{"compound": "cubic Cl6K2S", "space_group": "Fm-3m", "method": "TPSS", "electron band mass [m₀]": 0.59}
{"compound": "orthorhombic SeSr3Te2 (010)", "space_group": "Immm", "system": "film 13.0 angstroms in thickness", "method": "AM05", "remark": "doubtful: it includes the strain energy of another functional's geometry", "specific surface energy [J m-2]": 0.3}
{"compound": "monoclinic AlAs3In2 (100)", "space_group": "C2", "system": "film 18.9 angstroms in thickness", "method": "DFT (r2SCAN)", "IP [eV]": 5.3}
{"compound": "YCu2O4", "space_group": "I41/a", "method": "DFT (r2SCAN)", "formation energy [eV/atom]": -1.9}
{"compound": "hexagonal GaInSeTe", "space_group": "P63mc", "system": "substitutional Cd on the In site, 1 in every 8 substituted", "method": "DD-PBE0", "calculated largest eigenvalue gap in the neighborhood of the Fermi level [eV]": 0.595, "calculated gap between the highest occupied and lowest unoccupied levels [eV]": 0.000}
{"compound": "tetragonal LaMnSi (100)", "space_group": "P4/nmm", "system": "film 6.0 angstroms in thickness", "method": "DFT (PBEsol)", "near-Fermi-level density of states (DOS, window half-width ≈ 0.2 eV) [states/eV per atom]": 0.968, "spin polarization near the Fermi level [%]": 3.43, "largest atomic spin magnetic moment [Bohr magnetons]": 1.796}
{"compound": "rhombohedral Ba3GeO2SnSr3", "space_group": "R-3m", "method": "DFT (r2SCAN)", "remark": "doubtful: the cell and its end members may not have kept one structure", "alloy formation enthalpy from the R-3m parent compounds Ba3Sr3Sn2O2 and Ba3Sr3Ge2O2 [meV per atom]": 3.434}
{"compound": "monoclinic MnNi2RhSe8", "space_group": "C2/m", "method": "hybrid DFT (HSE06)", "remark": "not the ground state", "magnetic moment per atom [μB/atom]": 0.2}
{"compound": "SrMg2PtIn", "space_group": "I4mm", "method": "DFT (r2SCAN)", "formation energy [eV/atom]": -0.6}
{"compound": "monoclinic BrMgSbSe2 (110)", "space_group": "C2/m", "system": "film 11.3 angstroms in thickness", "method": "DFT (PBEsol)", "conduction band minimum below the vacuum level [eV]": 4.2}
{"compound": "monoclinic AlNbO4", "method": "GW (G0W0@HSE06)", "calculated bandgap energy [eV]": 6.0}
{"compound": "monoclinic Ge3Se8Sn", "space_group": "C2", "system": "neutral Ge vacancy (site 1 of 2), supercell of 36 atoms", "method": "DFT (LDA)", "remark": "doubtful: it relaxed to a cell whose proportions differ from the given one's by over 8%", "calculated largest eigenvalue gap in the neighborhood of the Fermi level [eV]": 0.684, "calculated gap between the highest occupied and lowest unoccupied levels [eV]": 0.684}